DFT results

We ran r²SCAN+rVV10 on a free-standing (100) slab of polar orthorhombic (Pca21) ZrO2 with 6 cation layers (polar axis c, with 1 × (3 O replaced by 2 N) on each face per 26 Å² cell) (remark: not checked against measurements) and found that its bulk-referenced out-of-plane strain between cation planes 1 and 2 (labeled from the surface, two-face average) is -5.7 %, its bulk-referenced out-of-plane strain between cation planes 2 and 3 (labeled from the surface, two-face average) is -1.2 % and its bulk-referenced out-of-plane strain between cation planes 3 and 4 (labeled from the surface, two-face average) is 0.2 %.
When a free-standing (110) slab of monoclinic (P21/c) Hf0.5Zr0.5O2 with 8 cation layers (Hf and Zr in alternate planes, with 1 × (O replaced by 2 Cl) on each face per 38 Å² cell) is calculated with r²SCAN+rVV10 (remark: not checked against measurements), the interlayer relaxation between cation layers 1 and 2 relative to the bulk (numbered from the surface with the higher vacuum level) is -4.3 %, the interlayer relaxation between cation layers 2 and 3 relative to the bulk (numbered from the surface with the higher vacuum level) is 1.9 %, the interlayer relaxation between cation layers 3 and 4 relative to the bulk (numbered from the surface with the higher vacuum level) is -0.8 %, the interlayer relaxation between cation layers 4 and 5 relative to the bulk (numbered from the surface with the higher vacuum level) is 0.6 %, the interlayer relaxation between cation layers 5 and 6 relative to the bulk (numbered from the surface with the higher vacuum level) is -0.8 % and the interlayer relaxation between cation layers 6 and 7 relative to the bulk (numbered from the surface with the higher vacuum level) is 1.8 %.